{"compound": "luzonite (Cu3AsS4)", "system": "(110) surface plane, CuAsS2-terminated, with Cu2S2 beneath", "method": "r2SCAN", "E_vac − EF [eV]": 5.63}